Crystal & Space group & System & Functional & Result & observed \\
\hline
Tl$_5$MnF$_9$ & No. 26 & - & r²SCAN & largest spin moment on one atom 2.830 μB & - \\
AgV$_3$O$_8$ & No. 11 & - & PBE+U & largest spin moment on one atom 0.000 μB & - \\
LiCrS$_2$ & No. 12 & +1% uniaxial strain along [001], other dimensions held & GGA-PBEsol & largest spin moment on one atom 2.662 μB; energy relative to the unstrained cell 0.408 meV/atom; uniaxial stress, positive in tension 1.065 GPa & unstrained LiCrS2 (phase not stated): ordered moment 2.26 μB (for Cr, 4.2 K) \\
Na$_2$LiCrF$_7$ & No. 46 & - & PBE+U & largest spin moment on one atom 2.020 μB & - \\
NaLa$_2$FeO$_6$ & No. 148 & - & vdW-DF-cx & largest spin moment on one atom 2.283 μB & - \\
CrCl3 & - & sheet, +3% biaxial strain in its plane & DFT-LDA & largest spin moment on one atom 2.667 μB; energy relative to the unstrained cell 8.998 meV/atom; mean in-plane stress, positive in tension 1.443 N/m & - \\
MnVS3 & C2 & on the lattice of MnPS3 & DFT-LDA & largest spin moment on one atom 2.818 μB & - \\
Ag2Mn2Ge2O7 & Ama2 & - & r²SCAN & largest spin moment on one atom 4.470 μB & - \\